{"compound": "isolated Pt adatom on Al(110)", "method": "r2SCAN+rVV10", "remark": "this method missed its lab check on metal adatoms; one such structure, met by chance", "adsorption energy of the atom from vacuum, after it has incorporated into or reconstructed the surface [eV]": -8.089}
{"compound": "isolated Co adatom on Cu(100) whose top layer contains Ta at a fraction of 1/4", "method": "r2SCAN+rVV10", "remark": "this method missed its lab check on metal adatoms; probably depends on the cell's size; the added element's arrangement is assumed; one such structure, met by chance", "adsorption energy of the atom from vacuum, after it has incorporated into or reconstructed the surface [eV]": -5.167}
{"compound": "a single Ir adatom on Ag(110)", "method": "r2SCAN+rVV10", "remark": "this method missed its lab check on metal adatoms; functionals disagree on its spin; one such structure, met by chance", "adsorption energy of the atom from vacuum, after it has incorporated into or reconstructed the surface [eV]": -5.124}
{"compound": "single titanium adatom at an A-type step, with its square microfacet, on Pd(111)", "method": "PBEsol", "remark": "the same calculation in r2SCAN+rVV10 missed its lab check on metal adatoms; one such structure, met by chance", "adsorption energy of the atom from vacuum, after it has incorporated into or reconstructed the surface [eV]": -8.227}
{"compound": "single Sb atom adsorbed on the Cl-passivated Si(100)-2×1 surface with one Cl per dimer atom", "method": "r2SCAN+rVV10", "remark": "not checked against measurements; one such structure, met by chance", "adsorption energy of the atom from vacuum, after it has incorporated into or reconstructed the surface [eV]": -1.328}
{"compound": "single Ru atom adsorbed on monolayer 1T-PtS₂", "method": "r2SCAN+rVV10", "remark": "this method missed its lab check on metal adatoms; a lower site may have been missed; functionals disagree on its spin; one such structure, met by chance", "adsorption energy of the atom from vacuum, after it has incorporated into or reconstructed the surface [eV]": -3.861}